Computed values

| crystal | space group | case | functional | remark | result |
|---|---|---|---|---|---|
| orthorhombic barium manganese sulfide BaMnS2 | Pnma | - | time-dependent r2SCAN | - | main peak position of the TDDFT energy-loss function 23.6 eV |
| monoclinic titanium vanadium oxide TiV2O6 | Cm | - | r2SCAN+U | without scattering by spins | lattice thermal conductivity along the a axis at room temperature from the Boltzmann transport equation with r2SCAN+U 6.59 W/mK; b-axis lattice thermal conductivity κl at room temperature from Boltzmann transport theory at the r²SCAN+U level 11.07 W/mK; lattice thermal conductivity along the c axis at room temperature (BTE, r2SCAN+U) 9.36 W/mK; largest eigenvalue of κ_lat (r2SCAN+U, phonon BTE, T = 300 K) 11.07 W/mK; r2SCAN+U BTE mean phonon thermal conductivity at room temperature neglecting phonon-isotope scattering 8.90 W/mK |
| rhombohedral sodium lutetium sulfide (NaLuS2) | R-3m | - | HSE06 hybrid DFT | - | calculated direct band gap 4.35 eV; crystallographic density Dx 4.98 g cm⁻³; signed distance to the hull of all other phases (positive above) -166 meV/atom |
| orthorhombic iron boride Fe5B6 | Cmmm | (101) slab | r2SCAN meta-GGA | - | surface energy σ 1.95 J m-2 |